First-principles data

| Compound | Symmetry | Case | Method | Remark | Electron effective mass m* [m₀] |
|---|---|---|---|---|---|
| BaPb2Te3 | P-3m1 | +1% biaxial strain in (0001), no Poisson relaxation | rMS-RPBEl | - | 0.20 |
| tetragonal silver thiogallate | - | ε_biax = -1.6% in the (110) plane | HSE06 | - | 0.19 |
| CsRbLiSb | P21/m | - | mBEEF | - | 0.24 |
| C4F6 | R-3m | at 4.5 GPa | LDA | doubtful | 3.46 |
| Ca2ZrSnO6 | Pmm2 | in the unit cell of Pb2ZrSnO6 | HSE06 | - | 0.41 |
| B7NP6 | I-4m2 | ε_biax = +3% in the (001) plane | r2SCAN-L | - | 0.36 |
| Sr2Ca2Sb2Te | I4/mmm | - | r²SCAN | doubtful | 0.34 |
| Cs4CdIn2Cl12 | R-3m | - | PBEsol | - | 0.33 |
| ordered Hf0.8Zr0.2S1.2Se0.8 | P3m1 | - | r²SCAN | - | 0.63 |
| BiO2 (bismuth tetroxide) | C2/c | ε_biax = -1.5% in the (100) plane | PBEsol | - | 0.58 |
| Pb2Mg6Se4Te3S | Fmm2 | -3% biaxial strain in the (001) plane | r²SCAN | - | 0.44 |
| β-tin monoselenide | - | ε_biax = -1.5% in the (001) plane | rVV10 | doubtful | 0.10 |